First-principles data

Calculations on the (201) symmetric tilt boundary about the [010] axis in rutile-phase TiO2 with r2SCAN meta-GGA (remark: from thin grains and few k-points, so it can be tenths of an eV off; the two grains' band edges are offset, which narrows the gap; may depend on the cell's size) yield a highest occupied level relative to the bulk valence band maximum of -0.10 eV and a lowest empty level relative to the bulk conduction band minimum of 0.12 eV.
With DFT (PBEsol), we obtain for the (-121) twin interface in monoclinic HfO2 (remark: from thin grains and few k-points, so it can be tenths of an eV off; the two grains' band edges are offset, which narrows the gap) a highest occupied level relative to the bulk valence band maximum of -0.05 eV and a lowest empty level relative to the bulk conduction band minimum of -0.14 eV.
With r2SCAN meta-GGA, we obtain for an asymmetric Σ3 (771)/(113) [1-10] tilt boundary in diamond-cubic carbon (remark: from thin grains and few k-points, so it can be tenths of an eV off; the two grains' band edges are offset, which narrows the gap; a lower structure may exist; may depend on the cell's size) a highest occupied level relative to the bulk valence band maximum of -0.02 eV and a lowest empty level relative to the bulk conduction band minimum of -2.38 eV.
With DFT (PBEsol), we obtain for the Sigma 3 (110)/(114)[1-10] asymmetrical tilt GB in MgO with the NaCl structure (remark: from thin grains and few k-points, so it can be tenths of an eV off; the two grains' band edges are offset, which narrows the gap) a highest occupied level relative to the bulk valence band maximum of 0.60 eV and a lowest empty level relative to the bulk conduction band minimum of -1.03 eV.
With r2SCAN meta-GGA, we obtain for the Σ27 (115)[1-10] symmetric tilt grain boundary in diamond-cubic Ge (remark: from thin grains and few k-points, so it can be tenths of an eV off) a highest occupied level relative to the bulk valence band maximum of -0.37 eV and a lowest empty level relative to the bulk conduction band minimum of 0.12 eV.
Calculations on the Σ19 (331)[1-10] symmetric tilt grain boundary in diamond-cubic Si with r2SCAN meta-GGA (remark: from thin grains and few k-points, so it can be tenths of an eV off) yield a highest occupied level relative to the bulk valence band maximum of -0.04 eV and a lowest empty level relative to the bulk conduction band minimum of -0.03 eV.
Calculations on the (-401) TB in β-Ga2O3 with r2SCAN meta-GGA (remark: from thin grains and few k-points, so it can be tenths of an eV off; the two grains' band edges are offset, which narrows the gap) yield a highest occupied level relative to the bulk valence band maximum of 0.27 eV and a lowest empty level relative to the bulk conduction band minimum of -0.08 eV.
Calculations on the (302) symmetric tilt boundary about the [010] axis in rutile-phase SnO2 with r2SCAN meta-GGA (remark: from thin grains and few k-points, so it can be tenths of an eV off; the two grains' band edges are offset, which narrows the gap; a lower structure may exist) yield a highest occupied level relative to the bulk valence band maximum of 0.05 eV and a lowest empty level relative to the bulk conduction band minimum of -0.06 eV.